rock-salt ScN (space group Fm-3m)
functional: r²SCAN+rVV10
calculated Kane parameter E$_{p}$ for the transition across the lowest direct bandgap: 4.28 eV

hexagonal CuRbSe (space group P6$_{3}$/mmc)
functional: r²SCAN+rVV10
calculated Kane parameter E$_{p}$ for the transition across the lowest direct bandgap: 3.33 eV

monoclinic K$_{2}$TeI$_{6}$ (space group P2$_{1}$/c)
functional: r²SCAN+rVV10
calculated Kane parameter E$_{p}$ for the transition across the lowest direct bandgap: 0.14 eV

monoclinic WO$_{2}$Br$_{2}$ (space group Cc)
functional: r²SCAN+D4
calculated Kane parameter E$_{p}$ for the transition across the lowest direct bandgap: 0.03 eV

rhombohedral Al$_{2}$MgTe$_{4}$ (space group R$\bar{3}$m)
functional: r²SCAN+rVV10
calculated Kane parameter E$_{p}$ for the transition across the lowest direct bandgap: 0.39 eV

chalcopyrite CdGeP2 (space group I-42d)
functional: DFT (r2SCAN)
calculated Kane parameter E$_{p}$ for the transition across the lowest direct bandgap: 4.37 eV
calculated offset of the absorption edge above E$_{g}$: 0.24 eV

Na5CaSnSb (space group P-6m2)
functional: r²SCAN+rVV10
calculated Kane parameter E$_{p}$ for the transition across the lowest direct bandgap: 3.03 eV
calculated offset of the absorption edge above E$_{g}$: 0.18 eV

trigonal K$_{2}$TeO$_{3}$ (space group P$\bar{3}$)
functional: DFT (r2SCAN)
calculated Kane parameter E$_{p}$ for the transition across the lowest direct bandgap: 0.70 eV

cubic SrGe$_{2}$S$_{5}$ (space group Fd$\bar{3}$m)
functional: r²SCAN+rVV10
calculated Kane parameter E$_{p}$ for the transition across the lowest direct bandgap: 0.00 eV

Cs3PO4 (space group Imm2), gap: HSE06, wavelength: 589, thickness: 500
functional: DFT (r2SCAN)
calculated Kane parameter E$_{p}$ for the transition across the lowest direct bandgap: 0.00 eV

Na2Si2Se5 (space group Cmcm)
functional: r²SCAN+rVV10
calculated Kane parameter E$_{p}$ for the transition across the lowest direct bandgap: 0.02 eV

Mg2CdMoO6 (space group R3), gap: HSE06, wavelength: 589, thickness: 500
functional: DFT (r2SCAN)
calculated Kane parameter E$_{p}$ for the transition across the lowest direct bandgap: 0.06 eV

orthorhombic BiAuK$_{2}$ (space group Cmcm), gap: HSE06, wavelength: 589, thickness: 500
functional: r²SCAN+rVV10
calculated Kane parameter E$_{p}$ for the transition across the lowest direct bandgap: 0.41 eV

monoclinic In$_{2}$ZnSeS$_{3}$ (space group P2$_{1}$/m)
functional: DFT (r2SCAN)
calculated Kane parameter E$_{p}$ for the transition across the lowest direct bandgap: 1.51 eV
calculated offset of the absorption edge above E$_{g}$: 0.24 eV

rhombohedral Si$_{2}$As$_{6}$O$_{7}$ (space group R$\bar{3}$)
functional: DFT (r2SCAN)
calculated Kane parameter E$_{p}$ for the transition across the lowest direct bandgap: 0.00 eV

CaBe2As2 (space group P-3m1)
functional: r²SCAN+rVV10
calculated Kane parameter E$_{p}$ for the transition across the lowest direct bandgap: 0.41 eV

orthorhombic InCdBr$_{3}$ (space group Pnma)
functional: r²SCAN+rVV10
calculated Kane parameter E$_{p}$ for the transition across the lowest direct bandgap: 0.34 eV

tetragonal NbO$_{5}$P
functional: DFT (r2SCAN)
calculated Kane parameter E$_{p}$ for the transition across the lowest direct bandgap: 0.06 eV

orthorhombic SbSBr (space group Pnma)
functional: r²SCAN+rVV10
calculated Kane parameter E$_{p}$ for the transition across the lowest direct bandgap: 0.27 eV

orthorhombic ZnCd$_{2}$Te$_{3}$ (space group Cmc2$_{1}$)
functional: r²SCAN+rVV10
calculated Kane parameter E$_{p}$ for the transition across the lowest direct bandgap: 8.28 eV
calculated offset of the absorption edge above E$_{g}$: 0.08 eV

trigonal BiGeSbO$_{6}$ (space group P312), gap: HSE06, wavelength: 589, thickness: 500
functional: DFT (r2SCAN)
calculated Kane parameter E$_{p}$ for the transition across the lowest direct bandgap: 2.52 eV

monoclinic Sn$_{3}$Na$_{4}$F$_{10}$ (space group C2/c)
functional: DFT (r2SCAN)
calculated Kane parameter E$_{p}$ for the transition across the lowest direct bandgap: 0.18 eV

monoclinic LiTeF$_{5}$ (space group C2), gap: HSE06, wavelength: 532, thickness: 500
functional: DFT (r2SCAN)
calculated Kane parameter E$_{p}$ for the transition across the lowest direct bandgap: 2.56 eV

monoclinic TaTh$_{2}$AlO$_{8}$ (space group P2)
functional: DFT (r2SCAN)
calculated Kane parameter E$_{p}$ for the transition across the lowest direct bandgap: 0.10 eV

monoclinic NaSbTe$_{2}$ (space group Cc)
functional: r²SCAN+rVV10
calculated Kane parameter E$_{p}$ for the transition across the lowest direct bandgap: 2.41 eV
calculated offset of the absorption edge above E$_{g}$: 0.16 eV

trigonal Si$_{3}$H (space group P$\bar{3}$m1)
functional: r²SCAN+D3
calculated Kane parameter E$_{p}$ for the transition across the lowest direct bandgap: 0.05 eV

KPd2O3 (space group R-3m)
functional: DFT (r2SCAN)
calculated Kane parameter E$_{p}$ for the transition across the lowest direct bandgap: 0.00 eV
calculated offset of the absorption edge above E$_{g}$: 0.32 eV

orthorhombic TiNa$_{4}$S$_{4}$ (space group Pnma)
functional: r²SCAN+rVV10
calculated Kane parameter E$_{p}$ for the transition across the lowest direct bandgap: 0.12 eV

orthorhombic CaSiN$_{2}$ (space group Pna2$_{1}$), gap: HSE06, wavelength: 589, thickness: 500
functional: r²SCAN+rVV10
calculated Kane parameter E$_{p}$ for the transition across the lowest direct bandgap: 0.08 eV

monoclinic Ga$_{3}$Cu$_{2}$Se$_{4}$Br$_{3}$ (space group Pm), gap: HSE06, wavelength: 589, thickness: 500
functional: r²SCAN+D4
calculated Kane parameter E$_{p}$ for the transition across the lowest direct bandgap: 0.60 eV

rhombohedral CdK$_{4}$P$_{2}$ (space group R$\bar{3}$m)
functional: r²SCAN+rVV10
calculated Kane parameter E$_{p}$ for the transition across the lowest direct bandgap: 0.00 eV

orthorhombic ZrCdCs$_{2}$Se$_{4}$ (space group Fddd)
functional: DFT (r2SCAN)
calculated Kane parameter E$_{p}$ for the transition across the lowest direct bandgap: 0.01 eV